Q: What does DFT-r2SCAN give for boron arsenide (BAs) (F-43m, No. 216) (equitriaxial tensile stress state)?
A: The minimum B–As distance at maximum stress among atoms that are neighbors in the unstrained crystal is 2.4 Å and the maximum B–As bond length at peak stress (bonds as defined in the unstrained crystal) is 2.40 Å.